Simulation summary

When V8O [I4/mmm] (temperature: 300) is calculated with Boltzmann equation in r²SCAN, the r2SCAN Boltzmann-equation mean phonon linewidth relative to frequency at 300 K is 0.47 % and the wave-like tunneling fraction of the lattice thermal conductivity at 300 K from the Boltzmann transport equation with r2SCAN is 0.44 %.